{"compound": "Al₅Co₂Ta", "space_group": "I4/mmm", "method": "r2SCAN", "unit cell dimension a [Å]": 3.891, "c [Å]": 14.22, "calculated density [g/cm3]": 6.687, "average nearest-neighbor distance [Å]": 2.474, "shortest Ta–X distance (X in the first shell) [Å]": 2.752, "longest center-to-vertex distance in the Ta coordination polyhedron [Å]": 2.860}